Simulation summary

compound  space group  system  method  remark  mean electron mass [m_e]
ordered BiSbSe0.5S0.5Te2  -  sheet  PBE+D3(BJ)  -  0.10
monoclinic Cd9Zn2HgS12  Cm  -  LDA  -  0.10
rhombohedral ordered In0.5Ga0.5AlSe3  R3  -  r²SCAN  -  0.08
monoclinic ordered Mo0.5W0.5S2  Cm  -  PBE+D3(BJ)  doubtful  0.70
monoclinic Cd6Te5Se  Cm  -  vdW-DF  -  0.04
monoclinic Sn2PbGeSi4O16  Cm  -  PBE  -  0.31
CaMgNi4O8  I-4  -  PBE  doubtful: the gap is so narrow that the bands may be inverted  1.85
M-yttrium niobate  -  -  PBEsol  doubtful  1.33
CrMoO6  Pm  -  PBE+U  doubtful  3.45
orthorhombic boron nitride  Fmm2  sheet, 2 ML  LDA  -  0.44
triclinic SnGe2S5O  P1  -  PBEsol  -  0.38
La2LuYO6  Pm  -  r²SCAN  -  1.26
monoclinic ordered Sn0.25Si0.75O2  P2  -  PBE+D3  -  0.35
orthorhombic CaPbTi2O6  Pmm2  -  LDA+U  doubtful  0.93
monoclinic ordered GeS0.5Se0.5  P2_1/m  sheet, 3 ML  r²SCAN  doubtful  1.89
BaSrHf2O6  Fm-3m  -  r²SCAN  -  0.49
orthorhombic Cs2AgAuO2  Fmmm  -  PBEsol  -  0.34
monoclinic La2SeO6  C2/c  -  AM05  -  0.71
MgCd3SSe3  R3m  -  RPBE  -  0.13
trigonal ordered SnSe0.25S1.75  P3m1  -  rVV10  -  0.38
orthorhombic Cd3Se2S  Cmc2_1  -  GLLB-SC  -  0.12
Sn2Ge2Se3Te  Pm  sheet, 2 layers  optB88-vdW  -  0.23
monoclinic NaBiZrTiO6  Cm  -  PBE  doubtful  2.45
Mg6Sb3As  Cm  -  PBE  doubtful: the gap is so narrow that the bands may be inverted  0.20
orthorhombic ordered In0.5Al0.5BP2  Amm2  -  PBEsol  -  0.51
HfPt2S6  C2/m  sheet, 2 layers  PBE  -  0.91
monoclinic ordered Cd0.25Hg0.25Mg0.125Zn0.375Se  Cm  -  PBE  -  0.05
SnBiSbTe4  R3m  -  rev-vdW-DF2  doubtful: the gap is so narrow that the bands may be inverted  0.10
Y4O4TeSe  Cmmm  -  LAK  doubtful  2.15
monoclinic ordered Al0.75Ga0.25As0.5Sb0.5  Pm  -  r²SCAN  -  0.11
Sr3ZrHf2O9  Cmmm  -  r²SCAN  -  0.50
Na2Se2S  Cmc21  -  PBEsol  doubtful  0.35